Computed values

crystal  symmetry  functional  remark  total-energy difference E − E_P-3m1 [meV per atom]
wurtzite magnesium telluride  -  r²SCAN+D3(BJ)  -  -67.41
PdAuAl2  Fm-3m  r²SCAN+rVV10  doubtful: it includes the strain energy of another functional's geometry  -115.5